Relaxed structures from a DFT study of interstitial Pt in GaAs (F-43m)

They can include metastable forms and reference structures, such as a clean host or a free molecule. Learned potentials proposed many of the starting structures, and made any amorphous part.

A periodic cell (As128Ga128Pt, charge +1, net moment 1 μB), relaxed in HSE06:
257
Lattice="-11.3671 11.3671 11.3671 11.3671 -11.3671 11.3671 11.3671 11.3671 -11.3671" pbc="T T T"
Ga 11.36 11.354 -11.354
As 12.788 9.94 -9.941
As 9.943 12.785 -9.942
Ga 11.363 8.522 -8.521
Ga 8.522 11.363 -8.52
As 7.108 7.108 -7.102
As 12.786 7.103 -7.104
As 9.946 9.946 -7.102
As 7.105 12.789 -7.103
Ga 17.019 5.688 -5.678
Ga 8.528 8.528 -5.68
Ga 14.2 8.531 -5.685
Ga 5.687 11.373 -5.68
As 12.785 4.264 -4.262
As 18.44 4.265 -4.259
As 4.286 7.126 -4.267
As 9.947 7.102 -4.266
As 15.616 7.113 -4.257
As 7.113 9.956 -4.262
As 4.266 12.792 -4.262
Ga 11.365 2.842 -2.844
Ga 17.021 2.842 -2.836
Ga 8.53 5.685 -2.842
Ga 14.199 5.686 -2.84
Ga 5.702 8.543 -2.835
Ga 11.367 8.521 -2.847
Ga 2.849 11.379 -2.836
Ga 8.53 11.374 -2.837
Ga 5.685 14.212 -2.84
Ga 2.906 5.793 -2.744
As 7.111 1.421 -1.416
As 12.786 1.423 -1.423
As 18.443 1.438 -1.398
As 4.29 4.267 -1.404
As 9.947 4.262 -1.423
As 15.617 4.267 -1.416
As 7.11 7.105 -1.421
As 12.784 7.105 -1.42
As 4.264 9.95 -1.419
As 9.946 9.938 -1.429
As 1.421 12.791 -1.42
As 7.104 12.792 -1.417
As 4.259 15.629 -1.422
Ga 5.683 0.004 -0.002
Ga 11.364 0.008 -0.004
Ga 17.032 -0.007 0.014
Ga 8.53 2.846 0.002
Ga 14.202 2.841 0.003
Ga 19.866 2.844 0.04
Ga 2.853 2.857 0.011
Ga -0.005 5.684 0.028
Ga 5.706 5.69 0.018
Ga 11.367 5.681 -0.002
Ga 2.844 8.543 0.016
Ga 8.53 8.523 -0.001
Ga 14.211 8.52 -0.003
Ga 11.375 11.347 -0.016
Ga 0.001 11.376 0.004
Ga 5.685 11.37 0.003
Ga 2.839 14.211 0.001
Ga -0.002 17.05 0.001
Ga 5.675 17.052 -0.006
Ga 2.838 19.89 -0.002
As 7.102 -1.416 1.421
As 12.791 -1.409 1.414
As 18.468 -1.422 1.423
As 4.264 1.423 1.422
As 9.948 1.426 1.42
As 15.622 1.424 1.428
As 1.422 4.262 1.429
As 7.114 4.262 1.431
As 12.786 4.263 1.421
As 18.452 4.269 1.44
As -1.428 7.11 1.429
As 4.262 7.105 1.421
As 9.946 7.098 1.417
As 7.102 9.939 1.417
As 12.792 9.938 1.417
As 1.417 9.955 1.428
As -1.419 12.791 1.421
As 4.259 12.788 1.42
As 9.949 12.761 1.398
As 1.418 15.63 1.421
As 7.097 15.629 1.42
As -1.421 18.473 1.421
As 4.258 18.471 1.42
Ga 5.66 -2.82 2.834
Ga 11.361 -2.812 2.827
Ga 17.049 -2.845 2.845
Ga 2.832 0.009 2.841
Ga 8.52 0.013 2.836
Ga 14.204 0.005 2.848
Ga -0.005 2.841 2.847
Ga 5.684 2.846 2.844
Ga 11.366 2.846 2.843
Ga -2.845 5.684 2.849
Ga 2.845 5.686 2.846
Ga 8.53 5.686 2.849
Ga 14.212 5.679 2.838
Ga 0.001 8.526 2.846
Ga 5.682 8.524 2.844
Ga 11.374 8.51 2.831
Ga 8.535 11.347 2.83
Ga -2.832 11.359 2.834
Ga 2.838 11.372 2.847
Ga -0.001 14.21 2.842
Ga 5.674 14.209 2.842
Ga -2.841 17.051 2.843
Ga 2.836 17.051 2.84
Ga 17.04 2.84 2.854
As 9.948 9.924 4.249
As 7.079 12.745 4.243
As 7.066 -4.223 4.291
As 4.249 -1.408 4.264
As 9.942 -1.405 4.26
As 15.634 -1.414 4.262
As 1.416 1.425 4.265
As 7.102 1.426 4.263
As 12.787 1.428 4.265
As -1.424 4.262 4.264
As 4.261 4.263 4.264
As 9.948 4.264 4.266
As 15.626 4.263 4.269
As -4.262 7.103 4.266
As 1.417 7.099 4.262
As 7.101 7.103 4.265
As 12.793 7.098 4.259
As -1.418 9.943 4.264
As 4.249 9.936 4.26
As -4.249 12.778 4.255
As 1.417 12.789 4.265
As -1.42 15.63 4.261
As 4.254 15.628 4.262
Ga 11.237 -5.454 5.542
Ga 8.483 -2.771 5.687
Ga 14.219 -2.814 5.7
Ga -0.002 0.001 5.686
Ga 5.664 0.022 5.68
Ga 11.362 0.016 5.683
Ga -2.841 2.841 5.686
Ga 2.836 2.848 5.684
Ga 8.524 2.847 5.684
Ga 14.208 2.845 5.689
Ga -5.68 5.68 5.685
Ga 0 5.678 5.684
Ga 5.681 5.683 5.686
Ga 11.371 5.683 5.683
Ga -2.827 8.511 5.683
Ga 2.833 8.518 5.685
Ga 8.526 8.518 5.684
Ga -5.638 11.324 5.67
Ga 5.659 11.349 5.686
Ga 11.385 11.323 5.663
Ga -0.001 11.365 5.684
Ga -2.836 14.203 5.678
Ga 2.834 14.208 5.686
Ga 8.425 14.192 5.67
Ga -5.669 17.047 5.685
Ga -0.002 17.049 5.682
As 9.897 -4.177 7.113
As 1.417 -1.42 7.104
As 7.072 -1.384 7.117
As 12.789 -1.401 7.105
As -1.42 1.423 7.106
As 4.253 1.432 7.106
As 9.943 1.428 7.107
As -4.261 4.261 7.106
As 1.417 4.262 7.107
As 7.103 4.264 7.104
As 12.787 4.264 7.107
As -7.099 7.098 7.107
As -1.414 7.095 7.107
As 4.253 7.097 7.105
As 9.945 7.1 7.104
As -4.238 9.923 7.11
As 1.417 9.943 7.105
As 7.084 9.928 7.101
As 12.799 9.924 7.099
As -7.037 12.731 7.106
As 9.917 12.693 7.092
As -1.42 12.787 7.104
As 4.253 12.783 7.104
As -4.253 15.627 7.103
As 13.097 -7.22 7.237
Ga 8.535 -5.698 8.505
Ga 5.681 -2.844 8.529
Ga 11.364 -2.797 8.529
Ga 2.843 -0.003 8.522
Ga 8.519 0.016 8.53
Ga 0.003 2.838 8.526
Ga 5.683 2.845 8.524
Ga 11.368 2.845 8.526
Ga -2.84 5.681 8.525
Ga 2.836 5.679 8.528
Ga 8.524 5.681 8.526
Ga 14.207 5.685 8.525
Ga -5.678 8.518 8.524
Ga -0.002 8.524 8.526
Ga 5.67 8.51 8.53
Ga 11.364 8.518 8.522
Ga -8.504 11.34 8.502
Ga -2.839 11.368 8.524
Ga 2.834 11.361 8.528
Ga -5.667 14.207 8.523
Ga 8.441 11.336 8.577
Ga 11.287 -8.628 8.679
As 7.112 -4.273 9.934
As 4.262 -1.423 9.947
As 1.424 1.415 9.943
As -1.421 4.259 9.946
As 4.264 4.264 9.944
As 9.948 4.264 9.945
As -4.26 7.1 9.949
As 1.417 7.104 9.949
As 7.103 7.102 9.946
As 12.784 7.104 9.947
As -7.098 9.937 9.949
As -1.419 9.949 9.946
As 4.257 9.942 9.948
As 9.944 9.948 9.943
As 9.917 -7.1 9.995
As 12.757 -4.23 9.973
As 9.937 -1.405 9.955
As 7.1 1.429 9.95
As -9.904 12.751 9.966
Ga 5.683 -5.683 11.362
Ga 8.522 -2.846 11.362
Ga 5.686 -0.004 11.364
Ga -2.836 2.841 11.368
Ga 2.853 2.831 11.356
Ga 8.531 2.844 11.364
Ga -0.003 5.679 11.363
Ga 5.685 5.68 11.367
Ga -2.847 8.535 11.361
Ga 2.838 8.521 11.369
Ga 8.52 8.522 11.37
As 4.265 -4.266 12.784
As 7.107 -1.426 12.784
As 4.267 1.415 12.785
As 1.426 4.253 12.771
As 7.115 4.265 12.781
As -1.418 7.115 12.786
As 4.264 7.101 12.789
Ga 5.689 -2.85 14.203
Ga 2.848 -0.012 14.203
Ga 0.017 2.806 14.164
Ga 5.708 2.829 14.189
Ga 2.854 5.653 14.191
Ga -2.93 5.779 14.18
As -1.507 4.204 15.502
As 4.272 -1.431 15.624
As 1.431 1.413 15.63
As 4.299 4.258 15.61
As 1.464 7.138 15.593
Ga 2.856 -2.857 17.042
Ga 2.96 2.762 17.012
Pt -0.403 3.657 17.723

A periodic cell (As128Ga128Pt), relaxed in HSE06:
257
Lattice="-11.3671 11.3671 11.3671 11.3671 -11.3671 11.3671 11.3671 11.3671 -11.3671" pbc="T T T"
Ga 11.368 8.531 -8.531
Ga 8.533 11.371 -8.512
As 7.104 7.097 -7.097
As 12.789 7.114 -7.114
As 9.952 9.946 -7.099
As 7.117 12.795 -7.091
Ga 5.68 5.679 -5.678
Ga 11.364 5.7 -5.699
Ga 17.055 5.675 -5.675
Ga 8.524 8.527 -5.683
Ga 5.681 11.369 -5.683
As 7.101 4.261 -4.261
As 12.813 4.296 -4.296
As 4.263 7.099 -4.255
As 9.943 7.106 -4.263
As 7.105 9.95 -4.263
As 4.26 12.786 -4.261
As 7.102 15.628 -4.26
As 18.447 4.239 -4.239
Ga 11.34 2.922 -2.922
Ga 5.682 2.84 -2.839
Ga 17.012 2.804 -2.803
Ga 2.843 5.68 -2.837
Ga 8.511 5.694 -2.842
Ga 14.217 5.712 -2.847
Ga 5.68 8.531 -2.844
Ga 11.363 8.528 -2.842
Ga 8.525 11.369 -2.84
Ga 5.681 14.207 -2.841
Ga 2.842 17.052 -2.84
As 12.626 1.456 -1.457
As 1.421 1.423 -1.423
As 7.102 1.419 -1.419
As 18.509 1.415 -1.415
As 4.262 4.26 -1.418
As 9.933 4.276 -1.427
As 15.623 4.302 -1.415
As 1.424 7.106 -1.42
As 7.096 7.113 -1.42
As 12.784 7.109 -1.42
As 4.26 9.948 -1.421
As 9.944 9.948 -1.42
As 1.422 12.787 -1.421
As 7.101 12.786 -1.421
As 4.259 15.627 -1.421
As 1.422 18.47 -1.42
Pt 14.902 0.698 -0.693
Ga 0.002 0.001 -0.001
Ga 5.683 -0.004 0.004
Ga 11.327 -0.004 0.004
Ga 17.162 -0.04 0.04
Ga 2.841 2.84 0
Ga 8.524 2.84 -0.001
Ga 14.168 2.955 0.04
Ga 0.006 5.688 0
Ga 5.681 5.685 -0.001
Ga 11.353 5.693 -0.004
Ga 2.843 8.527 -0.001
Ga 8.52 8.53 0
Ga 0 11.369 -0.001
Ga 5.681 11.367 0
Ga 2.841 14.207 0
Ga 8.521 14.205 -0.002
Ga 0.004 17.046 0
Ga 5.679 17.047 -0.002
As 1.423 -1.417 1.418
As 7.098 -1.427 1.427
As 12.803 -1.405 1.405
As -1.417 1.42 1.424
As 4.262 1.42 1.419
As 9.922 1.414 1.436
As 1.419 4.259 1.419
As 7.104 4.264 1.417
As -1.412 7.114 1.419
As 4.261 7.103 1.419
As 9.94 7.111 1.421
As 1.423 9.95 1.418
As 7.1 9.948 1.422
As 4.264 12.79 1.421
As 1.422 15.627 1.422
As -1.415 18.466 1.421
As 18.495 -1.464 1.464
As 12.743 4.287 1.465
As 15.665 1.456 1.582
Ga 5.679 -2.847 2.847
Ga 11.379 -2.829 2.829
Ga 2.842 0.002 2.841
Ga 0.002 2.842 2.845
Ga 5.685 2.839 2.836
Ga -2.827 5.7 2.845
Ga 2.841 5.679 2.837
Ga 8.524 5.683 2.84
Ga 0.005 8.531 2.84
Ga 5.683 8.522 2.839
Ga 11.372 8.527 2.836
Ga 2.842 11.369 2.839
Ga 8.529 11.367 2.835
Ga -0.004 14.209 2.84
Ga 5.688 14.214 2.834
Ga 2.841 17.055 2.835
Ga 17.029 -2.863 2.863
Ga 8.51 -0.006 2.855
Ga 14.204 -0.004 2.881
Ga 11.345 2.821 2.863
Ga 17.13 2.922 2.868
Ga 14.212 5.693 2.855
As 7.114 12.795 4.249
As 4.269 15.64 4.249
As 7.103 -4.268 4.268
As 12.783 -4.262 4.262
As 4.261 -1.417 4.261
As 9.946 -1.425 4.262
As 15.622 -1.436 4.287
As 1.422 1.42 4.264
As 7.096 1.422 4.269
As 12.772 1.414 4.287
As -1.42 4.263 4.265
As 4.261 4.255 4.254
As 9.938 4.263 4.27
As 15.636 4.276 4.276
As -4.263 7.106 4.265
As 1.42 7.099 4.256
As 7.104 7.102 4.261
As 12.787 7.111 4.268
As -1.427 9.946 4.256
As 4.261 9.943 4.258
As 9.955 9.948 4.253
As 1.417 12.787 4.258
As -1.424 15.63 4.261
Ga 11.364 -5.682 5.682
Ga 14.202 -2.855 5.698
Ga 2.841 -2.835 5.679
Ga 8.526 -2.844 5.682
Ga 0.004 0 5.688
Ga 5.679 0.002 5.687
Ga 11.353 -0.006 5.698
Ga -2.832 2.842 5.697
Ga 2.842 2.841 5.683
Ga 8.52 2.839 5.689
Ga 14.21 2.84 5.684
Ga -5.684 5.694 5.697
Ga 0.001 5.683 5.684
Ga 5.683 5.67 5.673
Ga 11.368 5.683 5.684
Ga -2.843 8.527 5.684
Ga 2.845 8.512 5.675
Ga 8.54 8.523 5.668
Ga -0.014 11.371 5.675
Ga 5.688 11.376 5.656
Ga -2.856 14.209 5.673
Ga 2.85 14.214 5.656
Ga 8.516 14.214 5.692
As 12.792 -7.1 7.101
As 9.94 -4.268 7.106
As 4.269 -4.249 7.094
As 1.422 -1.421 7.108
As 7.108 -1.416 7.1
As 12.781 -1.427 7.11
As -1.413 1.421 7.112
As 4.259 1.421 7.107
As 9.94 1.422 7.112
As 1.424 4.263 7.103
As 7.102 4.26 7.106
As 12.791 4.264 7.104
As -7.106 7.113 7.112
As -1.429 7.097 7.104
As 4.268 7.092 7.091
As 9.947 7.102 7.104
As 1.377 9.903 7.08
As -4.263 9.95 7.103
As 7.137 9.972 7.071
As -7.105 12.786 7.107
As -1.435 12.795 7.091
As 4.256 12.782 7.066
Ga 5.762 8.5 8.446
Ga 2.801 11.327 8.414
Ga 11.374 -8.52 8.52
Ga 8.516 -5.692 8.521
Ga 5.688 -2.834 8.52
Ga 11.361 -2.847 8.529
Ga 2.841 0.001 8.528
Ga 8.521 0.002 8.53
Ga 14.204 -0.004 8.525
Ga 0.005 2.844 8.529
Ga 5.681 2.841 8.528
Ga 11.372 2.839 8.524
Ga -2.848 5.679 8.528
Ga 2.843 5.683 8.527
Ga 8.535 5.67 8.525
Ga -5.682 8.531 8.529
Ga -0.022 8.504 8.546
Ga 11.369 8.522 8.526
Ga -8.526 11.367 8.528
Ga -2.843 11.369 8.527
Ga 8.553 11.376 8.52
As 9.959 -7.094 9.939
As 7.114 -4.249 9.939
As 4.264 -1.42 9.944
As 9.947 -1.417 9.947
As 1.422 1.422 9.948
As 7.101 1.421 9.949
As -1.428 4.255 9.946
As 4.26 4.261 9.948
As 9.954 4.255 9.947
As -4.271 7.099 9.946
As 7.117 7.092 9.94
As 4.297 9.787 9.911
As -7.105 9.949 9.948
As 9.95 9.943 9.947
As 1.405 7.081 9.953
As -1.446 9.931 9.953
Ga 8.553 -8.52 11.358
Ga 5.688 -5.655 11.358
Ga 2.842 -2.839 11.366
Ga 8.529 -2.835 11.367
Ga 0 0.001 11.365
Ga 5.681 0.001 11.367
Ga 2.837 2.843 11.371
Ga 8.525 2.841 11.366
Ga -0.014 5.669 11.373
Ga 5.681 5.683 11.366
Ga -8.525 8.527 11.365
Ga -2.857 8.512 11.373
Ga 2.837 8.487 11.371
Ga 8.534 8.512 11.363
As 7.137 -7.071 12.762
As 4.261 -4.258 12.791
As 1.423 -1.418 12.785
As 7.1 -1.421 12.786
As -1.42 1.421 12.785
As 4.26 1.422 12.786
As 9.944 1.42 12.787
As -4.259 4.267 12.784
As 1.414 4.257 12.795
As 7.105 4.263 12.784
As -7.106 7.106 12.785
As -1.421 7.106 12.792
As 4.255 7.081 12.803
Ga 5.683 -2.839 14.213
Ga 2.843 0.001 14.208
Ga 8.52 0 14.204
Ga -0.006 2.838 14.214
Ga 5.679 2.844 14.203
Ga -2.841 5.685 14.211
Ga 2.835 5.67 14.223
Ga 8.524 5.683 14.207
As 4.261 -1.419 15.631
As 1.424 1.421 15.629
As 7.096 1.421 15.621
As -1.427 4.262 15.635
As 4.262 4.255 15.636
Ga 0.006 0 17.046
Ga 5.681 0.002 17.05
Ga 2.841 -2.837 17.055
Ga 2.843 2.838 17.054
As 1.419 -1.419 18.475
As -1.408 1.428 18.461

A periodic cell (As128Ga128Pt, charge +1, net moment 1 μB), relaxed in DD-r2SCAN (8.6% exact exchange):
257
Lattice="-11.3152 11.3152 11.3152 11.3152 -11.3152 11.3152 11.3152 11.3152 -11.3152" pbc="T T T"
Ga 11.307 11.3 -11.301
As 12.729 9.894 -9.895
As 9.897 12.726 -9.897
Ga 11.311 8.482 -8.482
Ga 8.483 11.31 -8.482
As 7.074 7.075 -7.07
As 12.728 7.07 -7.071
As 9.901 9.901 -7.07
As 7.073 12.731 -7.072
Ga 16.942 5.662 -5.652
Ga 8.489 8.489 -5.654
Ga 14.135 8.491 -5.659
Ga 5.662 11.321 -5.655
As 12.727 4.244 -4.243
As 18.357 4.246 -4.239
As 4.265 7.093 -4.248
As 9.901 7.069 -4.247
As 15.545 7.08 -4.238
As 7.08 9.911 -4.243
As 12.726 9.902 -4.244
As 4.246 12.734 -4.243
Ga 16.944 2.828 -2.823
Ga 8.491 5.658 -2.829
Ga 14.134 5.659 -2.827
Ga 5.676 8.504 -2.822
Ga 11.315 8.481 -2.834
Ga 2.836 11.327 -2.823
Ga 8.491 11.322 -2.825
Ga 5.659 14.147 -2.828
Ga 2.89 5.765 -2.735
As 7.078 1.415 -1.41
As 12.728 1.417 -1.418
As 18.36 1.43 -1.393
As 4.271 4.248 -1.397
As 9.901 4.242 -1.417
As 15.547 4.247 -1.41
As 7.078 7.073 -1.415
As 12.725 7.072 -1.414
As 4.244 9.904 -1.412
As 9.9 9.892 -1.424
As 1.414 12.733 -1.414
As 7.071 12.733 -1.411
As 4.239 15.557 -1.417
Ga 5.656 0.004 -0.003
Ga 11.312 0.008 -0.005
Ga 16.955 -0.007 0.013
Ga 2.839 2.843 0.009
Ga 8.49 2.833 0.001
Ga 14.137 2.828 0.003
Ga 19.776 2.83 0.037
Ga -0.006 5.659 0.027
Ga 5.68 5.664 0.018
Ga 11.315 5.654 -0.003
Ga 2.83 8.504 0.015
Ga 8.491 8.484 -0.002
Ga 14.146 8.481 -0.003
Ga 0.001 11.324 0.004
Ga 5.659 11.317 0.003
Ga 11.323 11.294 -0.017
Ga 2.827 14.146 0.001
Ga -0.002 16.972 0.001
Ga 5.648 16.975 -0.008
Ga 2.825 19.799 -0.002
As 7.069 -1.41 1.414
As 12.733 -1.401 1.406
As 18.383 -1.416 1.416
As 4.244 1.416 1.415
As 9.903 1.42 1.413
As 15.551 1.417 1.42
As 1.415 4.242 1.421
As 7.082 4.243 1.424
As 12.727 4.244 1.414
As 18.368 4.249 1.432
As -1.421 7.078 1.423
As 4.243 7.072 1.414
As 9.9 7.065 1.41
As 1.41 9.909 1.421
As 7.069 9.893 1.41
As 12.733 9.892 1.41
As -1.413 12.733 1.414
As 4.24 12.73 1.415
As 9.903 12.7 1.39
As 1.412 15.559 1.414
As 7.063 15.558 1.411
As -1.415 18.387 1.415
As 4.239 18.387 1.414
Ga 5.633 -2.807 2.821
Ga 11.309 -2.797 2.812
Ga 16.971 -2.832 2.832
Ga 2.819 0.009 2.828
Ga 8.481 0.013 2.822
Ga 14.139 0.006 2.834
Ga -0.005 2.828 2.833
Ga 5.657 2.834 2.83
Ga 11.314 2.833 2.829
Ga 16.963 2.827 2.84
Ga -2.833 5.658 2.835
Ga 2.832 5.66 2.832
Ga 8.491 5.66 2.836
Ga 14.147 5.653 2.825
Ga 0.001 8.488 2.833
Ga 5.655 8.485 2.83
Ga 11.322 8.47 2.817
Ga -2.82 11.308 2.821
Ga 2.825 11.32 2.834
Ga 8.495 11.296 2.817
Ga -0.001 14.145 2.829
Ga 5.65 14.144 2.83
Ga -2.829 16.973 2.83
Ga 2.823 16.973 2.827
As 4.229 -1.401 4.244
As 9.896 -1.397 4.24
As 15.563 -1.407 4.242
As 1.409 1.418 4.245
As 7.069 1.42 4.243
As 12.728 1.421 4.245
As -1.417 4.242 4.244
As 4.241 4.243 4.244
As 9.903 4.244 4.247
As 15.555 4.244 4.249
As -4.243 7.07 4.246
As 1.41 7.067 4.242
As 7.068 7.07 4.245
As 12.734 7.065 4.239
As -1.412 9.898 4.244
As 4.229 9.89 4.241
As 9.902 9.877 4.229
As -4.231 12.719 4.236
As 1.41 12.731 4.245
As 7.049 12.687 4.226
As -1.414 15.559 4.242
As 4.236 15.556 4.242
As 7.033 -4.203 4.271
Ga 11.18 -5.419 5.513
Ga -5.611 11.27 5.643
Ga 11.333 11.269 5.637
Ga 8.392 14.128 5.647
Ga 8.442 -2.755 5.66
Ga 14.154 -2.8 5.673
Ga -0.002 0.001 5.659
Ga 5.637 0.023 5.654
Ga 11.31 0.016 5.657
Ga -2.828 2.828 5.659
Ga 2.822 2.835 5.658
Ga 8.485 2.834 5.658
Ga 14.143 2.832 5.662
Ga -5.654 5.653 5.659
Ga 0 5.651 5.657
Ga 5.654 5.656 5.659
Ga 11.319 5.656 5.657
Ga -2.814 8.471 5.656
Ga 2.82 8.479 5.659
Ga 8.486 8.478 5.658
Ga -0.001 11.313 5.658
Ga 5.634 11.296 5.66
Ga -2.824 14.139 5.652
Ga 2.821 14.143 5.66
Ga -5.644 16.969 5.659
Ga -0.002 16.971 5.656
As 9.849 -4.153 7.082
As 7.038 -1.376 7.085
As 12.731 -1.394 7.072
As -1.414 1.416 7.073
As 4.232 1.426 7.074
As 9.897 1.421 7.075
As -4.241 4.241 7.073
As 1.41 4.242 7.074
As 7.07 4.245 7.071
As 12.729 4.244 7.074
As -7.067 7.065 7.074
As -1.407 7.062 7.074
As 4.233 7.064 7.072
As 9.9 7.067 7.071
As -4.218 9.876 7.077
As 1.411 9.897 7.072
As 7.05 9.881 7.068
As 12.741 9.877 7.067
As 9.874 12.63 7.064
As -7.002 12.669 7.074
As -1.413 12.729 7.071
As 4.234 12.724 7.072
As -4.235 15.556 7.07
As 13.041 -7.204 7.221
Ga 8.496 -5.67 8.466
Ga 5.654 -2.83 8.49
Ga 11.312 -2.782 8.491
Ga 2.83 -0.003 8.483
Ga 8.48 0.016 8.491
Ga 0.002 2.824 8.486
Ga 5.657 2.832 8.485
Ga 11.316 2.832 8.487
Ga -2.827 5.654 8.485
Ga 2.822 5.653 8.489
Ga 8.485 5.655 8.487
Ga 14.141 5.659 8.486
Ga -5.652 8.478 8.485
Ga -0.002 8.485 8.486
Ga 5.643 8.47 8.491
Ga 11.312 8.479 8.483
Ga -8.465 11.288 8.464
Ga -2.826 11.316 8.484
Ga 2.822 11.309 8.489
Ga 8.404 11.281 8.536
Ga -5.642 14.142 8.485
Ga -0.002 14.144 8.484
Ga 11.241 -8.582 8.633
As 9.872 -7.067 9.947
As 7.079 -4.252 9.889
As 12.699 -4.211 9.926
As 4.242 -1.416 9.901
As 9.891 -1.397 9.91
As 1.417 1.408 9.897
As 7.067 1.423 9.905
As -1.414 4.24 9.9
As 4.244 4.244 9.898
As 9.902 4.244 9.899
As -4.24 7.068 9.903
As 1.41 7.071 9.904
As 7.07 7.068 9.901
As 12.726 7.071 9.902
As -7.066 9.891 9.904
As -1.412 9.904 9.899
As 4.238 9.896 9.903
As 9.898 9.9 9.899
As -9.861 12.691 9.921
Ga 5.657 -5.657 11.31
Ga 8.483 -2.833 11.311
Ga 5.66 -0.004 11.312
Ga -2.823 2.828 11.315
Ga 2.84 2.818 11.304
Ga 8.491 2.831 11.312
Ga -0.004 5.653 11.31
Ga 5.659 5.653 11.315
Ga -2.834 8.497 11.307
Ga 2.825 8.481 11.317
Ga 8.48 8.481 11.319
As 4.245 -4.247 12.725
As 7.074 -1.419 12.725
As 4.247 1.408 12.727
As 1.419 4.234 12.712
As 7.081 4.245 12.724
As -1.412 7.084 12.725
As 4.243 7.068 12.731
Ga 5.662 -2.837 14.137
Ga 2.834 -0.012 14.138
Ga 0.017 2.792 14.095
Ga 5.68 2.816 14.126
Ga 2.84 5.627 14.128
Ga -2.918 5.755 14.111
As -1.506 4.186 15.42
As 4.277 4.238 15.541
As 1.456 7.107 15.521
As 4.252 -1.425 15.552
As 1.424 1.405 15.558
Ga 2.946 2.746 16.938
Ga 2.843 -2.845 16.964
Pt -0.402 3.654 17.631
